{"formula": "BaCaIrAgN", "sg": "Imma, #74", "case": "under biaxial strain of +1% in the (001) plane, other dimensions fixed", "xc": "HISS+SOC", "calculated bandgap [eV]": 0.0}
{"formula": "Ba3Ga2O6", "sg": "I4/mmm, #139", "xc": "DFT-LDA", "calculated bandgap [eV]": 0.8}